Computed values

r²SCAN run on rhombohedral Sc2N (space group R-3m, rhombohedral) finished: B0 = 106 GPa
Meep, on r²SCAN with the gap of HSE06 run on tetragonal La2O2Se (space group I4/mmm, tetragonal), gap: HSE06, wavelength: 193, period: 100, width: 30, height: 150 finished: ER of the wire-grid polarizer (WGP) at 193 nm = 39.5 dB, transmission of the wire grid at 193 nm = 26 %
r²SCAN+rVV10 run on tetragonal ordered Mg0.5Cd0.5SnP2 (space group I-4, tetragonal) finished: maximum directional lattice thermal conductivity at 300 K from the Boltzmann transport equation with r2SCAN = 14.57 W m-1 K-1
r²SCAN+rVV10 run on rhombohedral HgIn2Te4(10-11) slab (space group R3, rhombohedral) (remark: may be polar) finished: surface energy per unit area = 0.42 J m-2